Calculated properties

Pd2PtSb in P4/mmm by r2SCAN → distance between nearest palladium atoms 2.84 Å, minimum platinum–antimony bond distance d_min 2.84 Å